Computed values

We ran DFT-r2SCAN on NiFe2Hf3 (P4/mmm, #123) (+1% uniaxial deformation along [100]) and found that its density of states within about 0.2 eV of the Fermi level is 0.765 states/eV per atom, its energy relative to the unstrained cell is 1.205 meV/atom and its uniaxial stress, positive in tension is 2.396 GPa.
We ran MS-PBEl on AuAgCs3I (I4/mmm, #139) and found that its calculated band gap is 1.29 eV.
When RhLi3O4 (Cmmm, #65) (+2% isotropic strain within the (010) plane) is calculated with DFT-HSE06, the lattice constant a is 6.036 Å, the lattice constant b is 7.808 Å, the lattice constant c is 3.039 Å, the density is 4.352 g/cm³, the mean distance to the nearest neighbour is 1.930 Å and the shortest distance from Li to its first shell of neighbours is 1.960 Å.
When K4H2ClBr (P2/m, #10) is calculated with DFT-r2SCAN (remark: without LO-TO splitting), the highest zone-center phonon frequency is 618 cm-1.
We ran DFT-PBEsol on HgMgC4N4S4 (I-4, #82) and found that its formation energy is -0.01 eV/atom.
When In3As2 (P-3m1, #164) is calculated with r²SCAN+SOC, the formation energy is -0.08 eV/atom.
We ran rVV10 on PtHgCl6 (C2/m, #12) and found that its mean electron effective mass is 1.24 m_e.
When AuRh5 (P4/mmm, #123) (at the lattice parameters of Pt5Au) is calculated with DFT (LDA), the density of states within about 0.2 eV of the Fermi level is 1.533 states/eV per atom.